D023 Pd₃In, +0.5% [001] uniaxial strain
functional: WC
remark: doubtful: the average over energy may be far from the value at the Fermi level itself, and can even change the other way
density of states N(E) averaged over approximately EF ± 0.2 eV: 0.443 states/eV per atom

tetragonal ThCuPO (P4/nmm), (110) in-plane biaxial strain of -2%
functional: HSE06 hybrid DFT
density of states N(E) averaged over approximately EF ± 0.2 eV: 0.019 states/eV per atom

Ni4Sn (R-3m)
functional: r2SCAN meta-GGA
density of states N(E) averaged over approximately EF ± 0.2 eV: 1.096 states/eV per atom
DOS spin polarization near EF: -64.46 %
Hill-averaged shear modulus GH: 44.53 GPa
polycrystalline Young's modulus (Hill): 121.6 GPa
elastic tensor component C11: 187.7 GPa
elastic tensor component C12: 126.6 GPa

tetragonal Ta₅W₄Mo (P4/mmm), +3% strain along the [110] axis, no transverse cell relaxation
functional: HSE06 hybrid DFT
density of states N(E) averaged over approximately EF ± 0.2 eV: 0.626 states/eV per atom
elastic strain energy: 15.73 meV per atom
uniaxial stress (tension positive): 9.518 GPa

tetragonal NbVN (P4/nmm)
functional: HSE06 hybrid DFT
density of states N(E) averaged over approximately EF ± 0.2 eV: 0.298 states/eV per atom
Hill-averaged shear modulus GH: 147.0 GPa
polycrystalline Young's modulus (Hill): 378.4 GPa
elastic tensor component C12: 201.9 GPa
elastic tensor component C13: 205.1 GPa
elastic tensor component C33: 439.9 GPa

cubic Ta₇Co (Im-3m)
functional: HSE06 hybrid DFT
density of states N(E) averaged over approximately EF ± 0.2 eV: 0.779 states/eV per atom

tetragonal Hf₂Ti₂IrCu (P4/mmm), (001) in-plane biaxial strain of -1.2%
functional: r2SCAN meta-GGA
density of states N(E) averaged over approximately EF ± 0.2 eV: 0.439 states/eV per atom
elastic strain energy: 3.460 meV per atom
mean in-plane normal stress in the tension-positive convention: -2.638 GPa

FeCoAs (P-62m)
functional: PBEsol+SOC
density of states N(E) averaged over approximately EF ± 0.2 eV: 0.672 states/eV per atom
maximum spin magnetic moment on a single atom: 1.971 Bohr magnetons
largest absolute orbital contribution to an atom's magnetic moment: 0.047 Bohr magnetons

TaAu6Ni2 (C2/m)
functional: GGA-PBEsol
density of states N(E) averaged over approximately EF ± 0.2 eV: 0.390 states/eV per atom

tetragonal NbPt₆Sn (P4/mmm)
functional: HSE06 hybrid DFT
density of states N(E) averaged over approximately EF ± 0.2 eV: 0.454 states/eV per atom

CdAlH5 (Immm)
functional: GGA-PBEsol
density of states N(E) averaged over approximately EF ± 0.2 eV: 0.027 states/eV per atom

cubic FeIrMnGa (F-43m)
functional: HSE06 hybrid DFT
density of states N(E) averaged over approximately EF ± 0.2 eV: 0.482 states/eV per atom
DOS spin polarization near EF: -43.60 %
maximum spin magnetic moment on a single atom: 4.136 Bohr magnetons

Ge3SnC4 (Pm)
functional: GGA-PBEsol
density of states N(E) averaged over approximately EF ± 0.2 eV: 0.263 states/eV per atom

trigonal AgSnSb (P3m1), (0001) in-plane biaxial strain of +1%
functional: GGA-PBEsol
density of states N(E) averaged over approximately EF ± 0.2 eV: 0.471 states/eV per atom
average vF: 9.488 10⁵ m/s
elastic strain energy: 0.334 meV per atom
mean in-plane normal stress in the tension-positive convention: 0.031 GPa

rhombohedral AsTe₂ (R-3m)
functional: optB86b-vdW
density of states N(E) averaged over approximately EF ± 0.2 eV: 0.786 states/eV per atom

Co4Fe2PtNi3 (P4mm)
functional: GGA-PBEsol
density of states N(E) averaged over approximately EF ± 0.2 eV: 1.102 states/eV per atom
DOS spin polarization near EF: -64.84 %
maximum spin magnetic moment on a single atom: 2.741 Bohr magnetons

orthorhombic GaB₃N₃P (Amm2)
functional: GFN1-xTB (tight binding)
remark: doubtful: it relaxed to a cell whose proportions differ from the given one's by over 8%
density of states N(E) averaged over approximately EF ± 0.2 eV: 0.282 states/eV per atom

monoclinic Ba₃Al₂In₄ (C2/m)
functional: HSEsol
density of states N(E) averaged over approximately EF ± 0.2 eV: 0.377 states/eV per atom

hexagonal SrCoSb (P6₃/mmc)
functional: r2SCAN meta-GGA
remark: doubtful: the run may have ended in a false, metastable or unconverged electronic or spin state
density of states N(E) averaged over approximately EF ± 0.2 eV: 1.097 states/eV per atom
Hill-averaged shear modulus GH: 28.28 GPa
polycrystalline Young's modulus (Hill): 73.87 GPa
elastic tensor component C11: 124.7 GPa
elastic tensor component C12: 74.46 GPa
elastic tensor component C13: 32.55 GPa

tetragonal BaMgIn₃ (I-4m2), -0.75% [100] uniaxial strain
functional: BEEF-vdW
density of states N(E) averaged over approximately EF ± 0.2 eV: 0.334 states/eV per atom
elastic strain energy: 0.287 meV per atom
uniaxial stress (tension positive): -0.356 GPa

InPbTe2 (P4/mmm), on the lattice of InGeTe2
functional: HSE06 hybrid DFT
density of states N(E) averaged over approximately EF ± 0.2 eV: 0.308 states/eV per atom
average vF: 7.540 10⁵ m/s

orthorhombic MnFe₂Pb₃ (Cmmm)
functional: BEEF-vdW
density of states N(E) averaged over approximately EF ± 0.2 eV: 0.767 states/eV per atom
DOS spin polarization near EF: -28.31 %
maximum spin magnetic moment on a single atom: 3.316 Bohr magnetons

orthorhombic V₂MoSi (Ama2)
functional: SCAN
density of states N(E) averaged over approximately EF ± 0.2 eV: 0.705 states/eV per atom

tetragonal CoNi₂Pd (P4/mmm)
functional: WC
density of states N(E) averaged over approximately EF ± 0.2 eV: 1.104 states/eV per atom
average vF: 3.104 10⁵ m/s
DOS spin polarization near EF: -64.79 %
maximum spin magnetic moment on a single atom: 1.784 Bohr magnetons
magnetocrystalline anisotropy energy (MAE, easy axis positive): -0.036 meV per atom
magnetocrystalline anisotropy energy per unit volume (positive values favor an easy axis): -0.499 MJ/m³